1. Mo(PF<sub>2</sub>)(PF<sub>3</sub>)* dissociation into Mo(PF<sub>3</sub>)* and PF<sub>2</sub>* on Mo(110): harmonic transition-state theory on rev-vdW-DF2 (remark: this method missed its lab check on barriers) decadic logarithm of the forward rate coefficient in s⁻¹ at 200 °C 10.4, decadic logarithm of the forward rate coefficient in s⁻¹ at 300 °C 10.8, decadic logarithm of the forward rate coefficient in s⁻¹ at 400 °C 11.2, common logarithm of the rate constant of the back reaction in s⁻¹ per site, at 300 °C and unit coverages 11.2
2. CHCO* dissociation into CH* and CO* on Ru(10-11): harmonic transition-state theory on optB88-vdW//rev-vdW-DF2 (remark: the same calculation in rev-vdW-DF2 missed its lab check on barriers) decadic logarithm of the forward rate coefficient in s⁻¹ at 200 °C 9.2, decadic logarithm of the forward rate coefficient in s⁻¹ at 300 °C 10.0, decadic logarithm of the forward rate coefficient in s⁻¹ at 400 °C 10.5, common logarithm of the rate constant of the back reaction in s⁻¹ per site, at 300 °C and unit coverages -1.7